compound & symmetry & case & functional & remark & ionization potential [eV] \\
\hline
GdKS$_{2}$ & R$\bar{3}$m, No. 166 & (11$\bar{2}$0) surface, t$_{film}$ = 8.1 Å & HSE & - & 5.13 \\
InSb2S4F & - & Mg substituting for Sb (5-fold site) in a sheet, 1 in 8 & r²SCAN & doubtful & 5.95 \\